{"formula": "HfZrO4", "sg": "Cmmm", "case": "Au on Hf's site", "xc": "r2SCAN", "Bader charge on Au for defect charge state q = +1 [e]": 1.77, "Bader charge on Au for defect charge state q = 0 [e]": 1.52, "Bader charge on Au for defect charge state q = -1 [e]": 1.28, "Bader charge on Au for defect charge state q = -2 [e]": 0.99, "Bader charge on Au for defect charge state q = -3 [e]": 0.49}
{"formula": "alpha-Al2O3", "case": "interstitial gold atom", "xc": "r2SCAN", "Bader charge on Au for defect charge state q = -1 [e]": -1.03}
{"formula": "alpha-GeTe", "sg": "R3m", "case": "gold substitutional on germanium", "xc": "r²SCAN+rVV10", "Bader charge on Au for defect charge state q = -1 [e]": -0.20}
{"formula": "Ge", "case": "interstitial gold atom", "xc": "r2SCAN", "Bader charge on Au for defect charge state q = +1 [e]": -0.44}
{"formula": "single-atom Au adsorbate on free-standing penta-PdSe2 monolayer", "xc": "HSE06", "remark": "such sites, shapes and spins missed their lab check", "Bader charge on Au (q = 0) [e]": 0.03, "μ_spin, net, at charge -1 [Bohr magnetons]": 0.0, "separation between the Au atom and its closest neighbour, Se, for q = -1 [Å]": 2.39, "Bader charge on Au (q = -1) [e]": -0.03}
{"formula": "3C-SiC", "sg": "F-43m", "case": "interstitial Au", "xc": "r2SCAN", "Bader charge on Au for defect charge state q = +1 [e]": -0.20}
{"formula": "InAl7N8", "sg": "Cm", "case": "Au on Al's site, an ordered alloy, on the 4b site with 4 N neighbours at a mean 1.90 Å", "xc": "r2SCAN", "remark": "this charge state isn't settled", "Bader charge on Au for defect charge state q = +1 [e]": 0.66, "Bader charge on Au for defect charge state q = 0 [e]": 0.51}
{"formula": "zinc-blende Ge0.5Si0.5", "case": "gold substitutional on silicon", "xc": "r2SCAN", "remark": "this charge state isn't settled", "Bader charge on Au for defect charge state q = +1 [e]": -0.57}
{"formula": "ZrO2", "sg": "Pca21", "case": "interstitial Au", "xc": "r2SCAN", "remark": "this charge state isn't settled", "Bader charge on Au for defect charge state q = -3 [e]": -0.66}
{"formula": "GeSi3", "sg": "P-4m2", "case": "interstitial Au, an ordered alloy", "xc": "r2SCAN", "remark": "may be far off, from a poor partition", "Bader charge on Au for defect charge state q = +1 [e]": -0.80, "Bader charge on Au for defect charge state q = 0 [e]": -0.69, "Bader charge on Au for defect charge state q = -1 [e]": -1.21}
{"formula": "monoclinic Ga2O3", "case": "gold substitutional on gallium, 4i lattice site, nearest-neighbour shell of 6 O atoms, mean separation 2.00 Å", "xc": "r2SCAN", "Bader charge on Au for defect charge state q = +2 [e]": 1.75, "Bader charge on Au for defect charge state q = +1 [e]": 1.50, "Bader charge on Au for defect charge state q = -1 [e]": 0.91, "Bader charge on Au for defect charge state q = -2 [e]": 0.42}
{"formula": "Si2ON2", "sg": "Cmc21", "case": "Au on Si's site", "xc": "r2SCAN", "Bader charge on Au for defect charge state q = +2 [e]": 1.19, "Bader charge on Au for defect charge state q = 0 [e]": 1.06, "Bader charge on Au for defect charge state q = -1 [e]": 0.93, "Bader charge on Au for defect charge state q = -2 [e]": 0.66, "Bader charge on Au for defect charge state q = -3 [e]": 0.21, "Bader charge on Au for defect charge state q = -5 [e]": -0.61}